[r2SCAN+D3(BJ)] ilmenite-type LiTaO3: theoretical band gap = 5.0 eV; vs experiment: LiTaO3 (R3c): band gap 4.7 eV
[SCAN+rVV10] Al3GaO4 (P1), ε = +2.4% along [001], all other strain components zero: theoretical band gap = 2.8 eV
[DFT (r2SCAN)] MgHg3S2Te2 (Pm) (remark: doubtful: the gap is so narrow that the bands may be crossed or inverted): theoretical band gap = 0.0 eV
[hybrid DFT (HSE06)] Zn2SeTe (Pmc21): theoretical band gap = 2.2 eV; vs experiment: ZnSe0.5Te0.5 (alloy, F-43m): band gap 2.12 eV